When sodium ruthenium tantalum oxide (Na2RuTaO6) (space group R-3) is calculated with r²SCAN, the density ρ is 5.62 g/cm³, the energy relative to the most stable decomposition products is 16 meV per atom and the cohesion energy is 5.48 eV per atom.

When intermetallic Li2Ba (space group I4/mcm) is calculated with r²SCAN, the density ρ is 2.29 g/cm³ and the cohesion energy is 1.65 eV per atom.

We ran r²SCAN on intermetallic NiPt2In6 (space group I4/mmm) and found that its density ρ is 9.93 g/cm³, its energy relative to the most stable decomposition products is 7 meV per atom, its cohesion energy is 3.84 eV per atom and its density of states at the Fermi level is 0.39 per eV per atom.

We ran r²SCAN on ytterbium lutetium niobium oxide (Yb2LuNbO6) (space group R3) and found that its density ρ is 8.93 g/cm³, its energy relative to the most stable decomposition products is 72 meV per atom and its cohesion energy is 6.56 eV per atom.